Calculated properties

Q: What does r2SCAN give for a Zn atom (with a share of the trapped electrons; neighbours O at 1.97, 2.00 and 2.01 Å; nearest metal In at 2.65 Å; 2.88 Å from the defect) at an O vacancy holding one H (charge -1; as H on metal; the missing O was bonded to 1 Ga and 3 Zn; nearest metals Ga at 1.8 Å, Zn at 1.9 Å, Zn at 2.5 Å, Zn at 2.9 Å and Zn at 3.3 Å) in amorphous mixed oxide of indium, gallium and zinc in the atomic proportions 2:1:3 (remark: such values missed their lab check; a learned potential made the glass; it may ionize in a larger cell; metals trap two of the electrons, and in HSE06 such forms are almost never as stable as charge +1)?
A: The ⁶⁷Zn C_Q is 31.2 MHz and the EFG tensor asymmetry is 0.18.

Task: estimate the HSE06 ΔSCF on r2SCAN geometries result for the metal atom (of those within 4 Å) whose 1s level changes most at interstitial H (charge +1) in amorphous InGaZnO4 generated with a cooling rate of 270 K/ps (remark: not checked against measurements; a learned potential made the glass; most sites include a lasting rearrangement of the glass).
Answer: In 3d binding energy shift scatter (1σ, 9 sites where the selected atom is In) 0.27 eV

Task: estimate the binary-encounter-Bethe (BEB) theory on G0W0 levels//ωB97X-D3(BJ) result for gaseous Se(OiPr)2 (name: diisopropoxoselenium) (remark: not checked against measurements).
Answer: total electron ionization cross section at 10 eV 0.328 Å², total electron ionization cross section at 12 eV 1.04 Å², total electron ionization cross section at 15 eV 3.34 Å², total electron ionization cross section at 20 eV 8.84 Å², total electron ionization cross section at 30 eV 16.9 Å² and total electron ionization cross section at 50 eV 23.7 Å²

Q: What does harmonic transition-state theory on optB88-vdW//rev-vdW-DF2 give for the reaction Al(N(CH3)2)2I* → Al(N(CH3)2)I* + N(CH3)2* on Al/Cu-terminated θ-CuAl2(101) (remark: the same calculation in rev-vdW-DF2 missed its lab check on barriers)?
A: The log10 of the forward rate constant in s⁻¹ at 200 °C is 7.3, the log10 of the forward rate constant in s⁻¹ at 300 °C is 8.5, the log10 of the forward rate constant in s⁻¹ at 400 °C is 9.3, the log10 of the site-normalized backward rate constant in s⁻¹ at unit coverages, 300 °C is 9.1 and the log10 of the reaction probability per gas-surface collision at 300 °C is 0.0.

Q: What does r2SCAN on r2SCAN+rVV10 geometries give for an F atom (in F4W; bonded to W; one of 2 alike) of the adsorbed product of the step O-H* + O-WF5* → (O)2WF4* + HF (earlier: WF6 binds at O-H and loses F as HF) on α-cristobalite SiO2(101) surface with 4.9 single silanol groups per nm² (adsorbed at an areal density of 0.61/nm²) (remark: the product may have lower forms; less sure, as electrons probably drifted into a level that the hole pulls down)?
A: The q_Bader(F) with the core hole (hole charge included) is 0.06 e and the gain in QTAIM electron population of the adsorbate due to the core hole (exaggerates the charge transfer) is 0.34.

Task: estimate the rev-vdW-DF2 result for the band of the symmetric Co-Mo stretch of Mo bonded to three Cl, five Co and O (mixed with the motion of the slab's own bonds; one mode per cell) at the reacting site after the step MoOCl4 → MoOCl3* + Cl* on clean Co(0001) surface (cell area 0.8 nm²) (remark: such values missed their lab check in r2SCAN+rVV10; the product may have lower forms; less sure, as it couples to atoms that were held).
Answer: harmonic wavenumber 327 cm⁻¹

Q: What does DD-r2SCAN + one-dimensional multiphonon theory with HSE06 coupling give for the Si–Ge complex (Si_i–Ge_Si) in diamond cubic Si (total magnetization (μB): 1 for q = +1, 0 for q = 0, metastable minimum for q = +1) (remark: it has rearranged away from the named sites; one charge is never the lowest (negative U); one vibration describes it poorly; from an extrapolated curve; other routes probably dominate; such values missed their lab check badly, and real capture can be far faster)?
A: The electron capture cross-section σn at 300 K via direct multiphonon emission, defect charge q = +1 before capture is 3.3e-19 cm².

Q: What does r2SCAN molecular dynamics give for the recoil ejection of Ge from the surface of bare (110) surface of rutile GeO2 (9.053 eV Ge recoil perpendicular to and away from the surface, site 1.09 Å below the outermost atom, 6 Ge–O surface bonds, cell area 1.07 nm², 0 K, one run) (remark: may be off, as the trajectory didn't conserve energy well)?
A: The GeO2 exit angle relative to the normal as it clears the surface is 0 deg, the lateral kinetic energy of GeO2 as it clears the surface is 0.00 eV, the kinetic energy of the GeO2 group about its centre of mass as it comes free is 0.20 eV, the substrate kinetic energy as GeO2 escapes from the surface is 0.88 eV and the max. displacement in the slab as the GeO2 group gets clear is 0.27 Å.

Q: What does one-shot HSE06 on r2SCAN+rVV10 orbitals and geometries give for an unsupported (111) nanosheet comprising 5 cationic layers of orthorhombic Pbcn-HfO2 (4.9 × 5.7 × 5.2 Å cell setting, -3% equibiaxial strain, adsorbate-free) (remark: not checked against measurements; it may have no barrier to the lower form; only metastable; the k-mesh can miss a band edge)?
A: The electron affinity from the bulk band edge for the surface with the higher vacuum level is 2.14 eV and the electron affinity χ of the lower-E_vac face, referenced to the bulk conduction band minimum is 1.39 eV.

Q: What does r2SCAN+rVV10//rev-vdW-DF2 give for Al(N(CH3)2)(Me-amd) adsorbed on Al/Ru-terminated RuAl(110) (Me-amd: N,N'-dimethylacetamidinate) (remark: the same calculation in rev-vdW-DF2 missed its lab check; the slab's lower magnetic state isn't used)?
A: The formation energy referenced to solid Al and gas-phase CH4, NH3 and H2 is 3.05 eV.

Task: estimate the PBEsol at r2SCAN's lattice result for In on Ga's site next to Si on Ga's site in wurtzite GaN (P63mc) (charge +1, C1 symmetry).
Answer: ⟨d(Si–N)⟩ over 4 N neighbors of the defect Si 1.783 Å

Q: What does HSE06 at r2SCAN's lattice give for Cl at the O position (Cl_O) in monoclinic ZrO2 (C1-symmetric defect at the 3-fold O site, q = +1)?
A: The ⟨d(Cl–Zr)⟩ over 2 Zr neighbors of the defect Cl is 2.428 Å.